Computed values

Task: estimate the hybrid DFT (HSE06) result for Ag₃Sn(100) in Imm2 (4.7 Å thick layer).
Answer: DOS within ~0.2 eV of EF 0.180 states/eV per atom

Task: estimate the DFT (PBEsol) result for the (11-20) surface of BeZn2SeTe2 in P3m1 (10.2 Å film).
Answer: calculated VBM–CBM gap 1.82 eV

Q: What does DFT (r2SCAN) give for Nb₈Pt in I4/mmm?
A: The mean atomic volume is 17.7 A^3/atom.

Q: What does TM give for Ni₃AuIn₂ in P6̄m2?
A: The DOS within ~0.4 eV of EF is 0.732 states/eV per atom.